DFT results

Within PBEsol, MoIr (101̄0) (space group #166) (5.5 Å thick) is found to have a work function φ of 4.70 eV.
A (110)-oriented film of LiZnP (≈8 Å thick, Li → Hg substitution at the outermost Li sites) was studied in PBEsol+D3(BJ), where its work function φ equals 4.91 eV.
ilmenite CoTiO₃ (0001) (9.2 Å thick) was studied in WC, where its work function φ equals 4.72 eV.
Within BLYP, rock salt CrTe (001) (8.6 Å thick) is found to have a work function φ of 3.52 eV.
Within PBE, B1 HfN (001) (18.2 Å thick) is found to have a work function φ of 2.29 eV. When HfN (Fm-3m) is measured, the work function is 3.7 eV.
A free-standing 2D crystal of SnSTe was studied in PBE+D3(BJ) (remark: doubtful), where its work function φ equals 5.55 eV.
Within PBEsol, a (101̄0)-oriented film of PdAuSn₂ (≈15 Å thick, Sn → Bi substitution at the outermost Sn sites) is found to have a work function φ of 4.23 eV.
Within PBEsol, the (0001) surface of V3S4 (space group P63/m) (6.4 Å film) is found to have a work function φ of 4.76 eV.
Within PBE, a (001)-oriented film of HfC (≈12 Å thick, Hf → Nb substitution at the outermost Hf sites) is found to have a work function φ of 3.71 eV.
Within PBE, Cd substituting for In in a sheet of InGaO2 (11.1% Cd) (remark: doubtful) is found to have a work function φ of 5.26 eV.
Within PBEsol, a (001)-oriented film of Fe₂Co (approximately 12 Å thick, {110} in cubic notation) is found to have a work function φ of 4.59 eV.
The (001) surface of Pt (space group Fm-3m) (6.0 Å film) was studied in LDA, where its work function φ equals 6.08 eV. In the lab, Pt (fcc, Fm-3m) shows a work function of 5.65 eV (polycrystal).
Within LDA, ScCu₂N₂I (112̄0) (space group #187) (9.7 Å thick) is found to have a work function φ of 4.76 eV.
Mo₂N (101̄1) (space group #166) (4.9 Å thick) was studied in PBE, where its work function φ equals 4.11 eV. As measured, Mo2N (phase not stated) has a work function of 5.33 eV.
S substituting for As (3-fold site) in a sheet of As2Te3 (25% S) was studied in PBE (remark: doubtful), where its work function φ equals 4.45 eV.
Sn_{Sb} (site 1 of 2) in a sheet of GeSb₂S₂Te₂ (dopant: Sn, 12.5%) was studied in LDA (remark: doubtful), where its work function φ equals 5.13 eV.